compound & space group & system & theory & max. power factor/τ (Seebeck magnitude ≥ 100 μV/K, T = 900 K) [×10¹⁰ W/(m K² s)] \\
\hline
MgHg3Te4 & P-43m & holes & HSE06 + spin-orbit coupling & 30 \\